{"compound": "Mo1 N4 Ti4", "space_group": "#87", "system": "(100)-oriented surface, 9.9 Å thin film", "method": "r2SCAN", "E_surf [J m⁻²]": 2.43}